DFT results

TiNi3 (space group C2/m) was studied in r²SCAN (remark: doubtful: the average over energy may be far from the value at the Fermi level itself, and can even change the other way), where its density of states within about 0.4 eV of the Fermi energy equals 0.336 states/eV per atom.

Within r2SCAN+SOC, a neutral Ta vacancy (site 2 of 2) in Ta3Mo5 (space group P4/mmm) (32-atom cell) is found to have a density of states within about 0.4 eV of the Fermi energy of 0.673 states/eV per atom.

C₄TiVZr₂ (space group #160) was studied in PET-MAD-S 1.6 (machine-learned potential), where its lowest Γ-point phonon frequency excluding acoustic modes (imaginary reported as negative) equals 132.5 cm⁻¹.

Within r²SCAN, the (101) surface of AlRu₃Ta₂ (space group #123) (d_slab = 8.8 Å) is found to have a WF of 3.72 eV.

The (100) surface of Al₈In (space group #139) (d_slab = 8.8 Å) was studied in HSE06, where its calculated VBM–CBM gap equals 0.00 eV.

CoCu₂VZr₂ (space group #12) was studied in r²SCAN, where its mean bond length at the Co site for 12-fold coordination equals 2.726 Å and its mean bond length at the Cu site for 12-fold coordination equals 2.730 Å.

The (10-10) surface of La3CoGa3Sn2 (space group P-62m) (19.2 Å film) was studied in PBEsol, where its E_surf equals 0.84 J m⁻².

Lu₂O₅Ti (space group #11) was studied in r²SCAN, where its cell length a equals 4.000 Å, its lattice constant b equals 10.31 Å and its length of lattice vector c equals 5.737 Å.

Within HSE06, AlCdPt₄Zn₂ (space group #38) is found to have an excess enthalpy over a mechanical mixture of I4/mmm Pt₄Zn₃Al and I4/mmm Pt₄Cd₃Al of 38.25 meV per atom.

BeMgP₄Si₂ (space group #82) was studied in r²SCAN, where its reciprocal of the direction-averaged inverse hole effective mass equals 0.405 m0, its isotropic shear modulus μ (Hill approximation) equals 52.12 GPa, its VRH Young's modulus equals 130.8 GPa, its C11 equals 138.1 GPa, its C12 equals 59.93 GPa and its C13 equals 66.57 GPa.

SrAgVTe3 (space group P21/m) was studied in MACE-MPA-0 (machine-learned potential) (remark: without LO-TO splitting), where its highest-frequency Γ mode without LO–TO splitting equals 171 cm⁻¹.

Within PET-OMAD-S+D3(BJ) (machine-learned potential), BeZn2Te2Se (space group Cm) is found to have a heat of formation of -0.37 eV per atom.

LaNiGe2 (space group Cmcm) was studied in r2SCAN+rVV10, where its heat of formation equals -0.83 eV per atom.

Within EAM (force field), Al₈Co₅CuNi₂ (space group #38) is found to have a volume per atom of 13.2 Å3/atom.

Within vdW-DF-cx, a neutral Ru-on-Al antisite in La6RuNi4Al3Sn (space group P-6m2) (30-atom cell, from the pure elements) (remark: doubtful: it includes the strain energy of another functional's geometry) is found to have a formation energy of 1.04 eV.

Within r²SCAN, the (010) surface of TiCoAs (space group Pnma) (5.5 Å film) is found to have a WF of 4.34 eV.